HSE06 run on Ca1 N8 Na4 U3 in R-3m, rhombohedral finished: calculated band gap with SOC = 2.16 eV
r2SCAN run on CdSe in Fm-3m finished: mean net atomic charge of Cd from Bader analysis = 0.92 e, mean net atomic charge of Se from Bader analysis = -0.92 e
r2SCAN+U run on Br6 Pu1 Rb1 Tl2 in P2_1/c, monoclinic finished: magnetic moment at the Pu site = 4.81 Bohr magnetons
r2SCAN run on Al1 Lu2 Ni2 in Immm, orthorhombic finished: Ni quadrupolar coupling magnitude = 17.8 MHz, Ni NQR frequency ν_NQR (highest line) = 8.91 MHz, V_zz(Al) = 2.45 ×10²¹ V/m², η of the EFG at Al = 0.59, Al quadrupolar coupling magnitude = 8.67 MHz, Al NQR frequency ν_NQR (highest line) = 2.45 MHz
HSE06 run on C24H32N2NiO10 in P-1 finished: calculated band gap E_g = 3.53 eV
r2SCAN+U+rVV10 run on Ag1 Cl5 Mn1 in Cc, monoclinic finished: mean net atomic charge of Ag from Bader analysis = 0.85 e, mean net atomic charge of Mn from Bader analysis = 1.59 e, mean net atomic charge of Cl from Bader analysis = -0.49 e
r2SCAN run on Ca3 Ga2 Ir1 in Pnma, orthorhombic finished: volume per atom = 25.8 A^3/atom
r2SCAN run on As1 Mg3 Rh4 in I4/mmm, tetragonal finished: reflectivity at 450 nm = 53 %, reflectivity at 550 nm = 55 %, reflectivity at 633 nm = 56 %, reflectivity at 650 nm = 56 %
r2SCAN run on Gd1 Li1 Pd1 Sn1 in F-43m, cubic, recoil-free γ-ray resonance absorption by tin-119 finished: δ(Sn) relative to CaSnO3 or SnO2 = 1.55 mm/s, Sn quadrupole splitting = 0.01 mm/s, V_zz(Sn) = -0.067 ×10²¹ V/m², η of the EFG at Sn = 0.00
r2SCAN+rVV10 run on C8H4IMnO3 in P2_12_12_1, orthorhombic finished: electron occupation of the 2p subshell per oxygen atom = 4.4, VBM-referenced center of mass of the occupied O 2p partial DOS = -5.80 eV, electron occupation of the 5p subshell per iodine atom = 4.9, VBM-referenced center of mass of the occupied I 5p partial DOS = -1.49 eV
r2SCAN run on CmRe2O8 in Fm-3m, cubic finished: formation energy = -2.14 eV/atom
r2SCAN run on Ba2 In1 Pd6 Si1 in R-3m, rhombohedral finished: formation energy = -0.66 eV/atom